DFT results

NiAu2Cu5 (Pmmm, #47)
functional: PET-OMat-S (machine-learned potential)
Hill shear modulus: 42.92 GPa
VRH Young's modulus: 117.3 GPa
Poisson's ratio (Hill): 0.366
polycrystalline P-wave velocity: 4.122 km s⁻¹
speed of sound (shear waves, polycrystal): 1.893 km s⁻¹
Debye temperature from elastic constants: 267.7 K

copper aluminum diselenide (CuAlSe2) (P42/m, #84)
functional: PET-OMat-S (machine-learned potential)
Hill shear modulus: 5.71 GPa
VRH Young's modulus: 14.70 GPa
second-order elastic constant C11: 18.71 GPa
second-order elastic constant C12: 6.94 GPa
second-order elastic constant C13: 2.77 GPa
second-order elastic constant C33: 46.10 GPa

BaCaBi (P4/nmm, #129)
functional: PET-MAD-S 1.6 (machine-learned potential)
Hill shear modulus: 16.48 GPa
VRH Young's modulus: 40.78 GPa
second-order elastic constant C11: 44.20 GPa
second-order elastic constant C12: 15.97 GPa
second-order elastic constant C13: 13.87 GPa
second-order elastic constant C33: 58.52 GPa

CsMg3ZnPAs2 (Pmm2)
functional: MACE-MPA-0+D3(BJ) (machine-learned potential)
Hill shear modulus: 19.60 GPa
VRH Young's modulus: 48.09 GPa
Poisson's ratio (Hill): 0.227
polycrystalline P-wave velocity: 3.771 km s⁻¹
speed of sound (shear waves, polycrystal): 2.241 km s⁻¹
Debye temperature from elastic constants: 255.9 K

Ba2Zn2PSbO (Cm, #8)
functional: SevenNet-0+D3(BJ) (machine-learned potential)
remark: doubtful: it relaxed to a cell whose proportions differ from the given one's by over 8%
Hill shear modulus: 15.91 GPa
VRH Young's modulus: 42.37 GPa
Poisson's ratio (Hill): 0.332
polycrystalline P-wave velocity: 3.339 km s⁻¹
speed of sound (shear waves, polycrystal): 1.676 km s⁻¹
Debye temperature from elastic constants: 193.9 K

I-copper tungsten sulfide
functional: LDA
Hill shear modulus: 23.68 GPa
VRH Young's modulus: 58.29 GPa
second-order elastic constant C11: 133.9 GPa
second-order elastic constant C12: 15.28 GPa
second-order elastic constant C13: 17.53 GPa

Ti2Zr2CN3 (R-3m, #166)
functional: PET-MAD-S 1.6 (machine-learned potential)
Hill shear modulus: 162.7 GPa
VRH Young's modulus: 400.7 GPa
second-order elastic constant C11: 456.1 GPa
second-order elastic constant C12: 143.2 GPa
second-order elastic constant C13: 150.8 GPa
second-order elastic constant C33: 435.8 GPa

wurtzite HgTe (P63mc)
functional: Stillinger-Weber (force field)
Hill shear modulus: 14.44 GPa
VRH Young's modulus: 38.89 GPa
second-order elastic constant C11: 62.67 GPa
second-order elastic constant C12: 33.65 GPa
second-order elastic constant C13: 30.61 GPa
second-order elastic constant C33: 65.70 GPa
measured: HgTe (F-43m): shear modulus = 14.6 GPa (290 K, Hill average from single-crystal stiffnesses), Young's modulus = 39.4 GPa (290 K, Hill average from single-crystal stiffnesses)

MgAg5 (C2/m, #12)
functional: SevenNet-0 (machine-learned potential)
Hill shear modulus: 17.83 GPa
VRH Young's modulus: 49.85 GPa
Poisson's ratio (Hill): 0.398
polycrystalline P-wave velocity: 3.498 km s⁻¹
speed of sound (shear waves, polycrystal): 1.438 km s⁻¹
Debye temperature from elastic constants: 184.6 K

CrCo12Sn3 (P4/mmm, #123)
functional: SevenNet-l3i5 (machine-learned potential)
Hill shear modulus: 54.95 GPa
VRH Young's modulus: 147.4 GPa
second-order elastic constant C11: 188.5 GPa
second-order elastic constant C12: 132.2 GPa
second-order elastic constant C13: 135.9 GPa
second-order elastic constant C33: 214.4 GPa

Hg3ZnSTe3 (R3m, #160)
functional: LDA
Hill shear modulus: 15.69 GPa
VRH Young's modulus: 42.70 GPa
second-order elastic constant C11: 77.88 GPa
second-order elastic constant C12: 43.46 GPa
second-order elastic constant C13: 33.44 GPa
second-order elastic constant C33: 84.53 GPa

Ga2TaSbO8 (Cmmm, #65), at 6 GPa
functional: PET-OMat-S (machine-learned potential)
Hill shear modulus: 88.76 GPa
VRH Young's modulus: 233.8 GPa
Poisson's ratio (Hill): 0.317
polycrystalline P-wave velocity: 6.777 km s⁻¹
speed of sound (shear waves, polycrystal): 3.506 km s⁻¹
Debye temperature from elastic constants: 526.6 K

AgTl5 (P4/mmm, #123)
functional: PET-OMAD-S (machine-learned potential)
Hill shear modulus: 6.90 GPa
VRH Young's modulus: 19.53 GPa
second-order elastic constant C11: 49.31 GPa
second-order elastic constant C12: 30.88 GPa
second-order elastic constant C13: 35.92 GPa
second-order elastic constant C33: 42.52 GPa

Ga4P3F3 (Cm, #8)
functional: SevenNet-0 (machine-learned potential)
Hill shear modulus: 17.50 GPa
VRH Young's modulus: 46.67 GPa
Poisson's ratio (Hill): 0.334
polycrystalline P-wave velocity: 4.193 km s⁻¹
speed of sound (shear waves, polycrystal): 2.096 km s⁻¹
Debye temperature from elastic constants: 267.7 K

SrCa4Mg (P4/mmm, #123)
functional: MACE-MPA-0 (machine-learned potential)
Hill shear modulus: 10.20 GPa
VRH Young's modulus: 25.87 GPa
second-order elastic constant C11: 32.98 GPa
second-order elastic constant C12: 7.60 GPa
second-order elastic constant C13: 15.89 GPa
second-order elastic constant C33: 22.93 GPa

Ga3Al3P4Sb2 (P3m1, #156)
functional: PBEsol
Hill shear modulus: 36.62 GPa
VRH Young's modulus: 93.27 GPa
second-order elastic constant C11: 119.6 GPa
second-order elastic constant C12: 46.85 GPa
second-order elastic constant C13: 35.58 GPa
second-order elastic constant C33: 143.4 GPa

MgAlBr6 (Fm-3m, #225)
functional: MACE-MPA-0 (machine-learned potential)
Hill shear modulus: 3.79 GPa
VRH Young's modulus: 10.83 GPa
second-order elastic constant C11: 46.48 GPa
second-order elastic constant C12: 14.40 GPa
second-order elastic constant C44: 0.52 GPa
Poisson's ratio (Hill): 0.428

Y2ZnSnN4 (Pm, #6)
functional: PBEsol
Hill shear modulus: 32.75 GPa
VRH Young's modulus: 88.67 GPa
Poisson's ratio (Hill): 0.354
polycrystalline P-wave velocity: 5.088 km s⁻¹
speed of sound (shear waves, polycrystal): 2.421 km s⁻¹
Debye temperature from elastic constants: 325.0 K

AuCuIn2Bi4 (P3m1, #156)
functional: PET-MAD-S 1.6 (machine-learned potential)
Hill shear modulus: 14.57 GPa
VRH Young's modulus: 40.41 GPa
second-order elastic constant C11: 78.35 GPa
second-order elastic constant C12: 51.58 GPa
second-order elastic constant C13: 50.56 GPa
second-order elastic constant C33: 73.80 GPa

V11Cu (Immm, #71)
functional: PBEsol
Hill shear modulus: 43.35 GPa
VRH Young's modulus: 121.0 GPa
Poisson's ratio (Hill): 0.396
polycrystalline P-wave velocity: 6.108 km s⁻¹
speed of sound (shear waves, polycrystal): 2.537 km s⁻¹
Debye temperature from elastic constants: 365.1 K

MnAl2TiO6 (R3, #146)
functional: MACE-MPA-0 (machine-learned potential)
remark: not the ground state
Hill shear modulus: 86.29 GPa
VRH Young's modulus: 225.1 GPa
second-order elastic constant C11: 360.0 GPa
second-order elastic constant C12: 173.8 GPa
second-order elastic constant C13: 102.3 GPa
second-order elastic constant C33: 279.9 GPa

Cd2SeTe (P-4m2, #115)
functional: PBEsol
Hill shear modulus: 14.53 GPa
VRH Young's modulus: 39.46 GPa
relative energy vs. the Pmn21 polymorph: 3.98 meV/atom
Poisson's ratio (Hill): 0.358
polycrystalline P-wave velocity: 3.381 km s⁻¹

CrTiNbN3 (P3m1, #156)
functional: SevenNet-0 (machine-learned potential)
Hill shear modulus: 49.61 GPa
VRH Young's modulus: 135.2 GPa
second-order elastic constant C11: 285.2 GPa
second-order elastic constant C12: 212.6 GPa
second-order elastic constant C13: 117.6 GPa
second-order elastic constant C33: 158.2 GPa

C16H22O8 (P-1, #2)
functional: rVV10
Hill shear modulus: 6.11 GPa
VRH Young's modulus: 15.90 GPa
Poisson's ratio (Hill): 0.300